Within PBE, an atomically thin sheet of Mo₄Se₃STe₄ is found to have an electron effective mass of 0.71 mₑ.

Ga5NP3As [Imm2] was studied in r²SCAN, where its volume per atom equals 18.6 Å³/atom.

The (0001) facet of β-tritin tetranitride (5.2 Å film) was studied in PBE, where its work function equals 5.68 eV.

Within revPBE, AlGa [P4/mmm] is found to have a N(E) within ~0.4 eV of E_F of 0.377 states/eV per atom.